Task: estimate the rev-vdW-DF2 result for an ordered Mg0.8Zn0.2Rh(110) slab (P4/mmm) (8.7-Å-thick slab) (remark: doubtful: it includes the strain energy of another functional's geometry).
Answer: γ_surf 1.72 J m-2

Q: What does r2SCAN give for the (11-20) surface of BaSiF6 (R-3m) (3.6 Å film)?
A: The γ_surf is 0.36 J m-2.

Q: What does LDA give for the (11-20) surface of NiSnBi (R-3m) (8.5 Å film) (remark: doubtful: it includes the strain energy of another functional's geometry)?
A: The γ_surf is 1.02 J m-2.

Task: estimate the r2SCAN result for the (10-10) surface of Mg3RhAl3Si2 (P-62m) (5.8 Å film).
Answer: γ_surf 1.11 J m-2